Calculated properties

Ba2Bi2Se5 (space group P-3m1), Te substituting for Se (next to 3 Bi), 1 in 20 by LDA (remark: doubtful: it includes the strain energy of another functional's geometry) => substitutional energy 0.15 eV
Ba2Cu3O4Br2 (space group Fmmm), Ga substituting for Cu (site 1 of 2), 1 in 9 by vdW-DF-C09 (remark: doubtful: it includes the strain energy of another functional's geometry) => substitutional energy -2.50 eV
BaMgS2O8 (space group R-3), Te(S) center, 1 out of 8 by HSE06 => substitutional energy 4.27 eV
Hf4RhPd3 (space group Pm), Ag(Pd) center (site 2 of 3), 1 out of 12 by r²SCAN => substitutional energy 1.65 eV
CdZnSSe (space group Pmm2), Ga(Zn) center (site 2 of 3), 1 out of 6 by PBEsol => substitutional energy 1.22 eV
NbSe2 (space group P-6m2), Ti(Nb) center (site 3 of 3), 1 out of 12 by rVV10 => substitutional energy -0.35 eV
Na2AgP (space group Cmcm), Cd(Na) center, 1 out of 16 by MACE-MPA-0 (machine-learned potential) => substitutional energy 0.90 eV
Y8Ge5S (space group I-4), Sb(Ge) center (site 2 of 2), 1 out of 10 by SevenNet-0 (machine-learned potential) => substitutional energy -0.44 eV
ZrTaC2 (space group R-3m), Ti(Zr) center, 1 out of 8 by PET-OMat-S (machine-learned potential) => substitutional energy 0.32 eV
Y2CSe (space group P6_3/mmc), Cl(Se) center, 1 out of 8 by WC (remark: doubtful: it includes the strain energy of another functional's geometry) => substitutional energy -0.55 eV
Hf2Nb3C5 (space group C2/m), Ta(Nb) center (site 1 of 2), 1 out of 9 by SOGGA (remark: doubtful: it includes the strain energy of another functional's geometry) => substitutional energy -0.17 eV
K2Na2SSe (space group P4mm), Te substituting for S, 1 in 4 by PBEsol => substitutional energy 0.48 eV
Ba3SiO (space group Pnma), S(O) center, 1 out of 8 by MACE-MPA-0+D3(BJ) (machine-learned potential) => substitutional energy 2.13 eV
Pt5NiAs (space group Pmmm), Pb(As) center, 1 out of 4 by MACE-MPA-0 (machine-learned potential) => substitutional energy 1.36 eV
MnHgC4N4S4 (space group I-4), As(S) center, 1 out of 8 by r²SCAN => substitutional energy 1.51 eV
CsIO3 (space group Pmn2_1), N(O) center (5-fold site), 1 out of 18 by PBEsol (remark: doubtful: it relaxed to a cell whose proportions differ from the given one's by over 8%) => substitutional energy 4.90 eV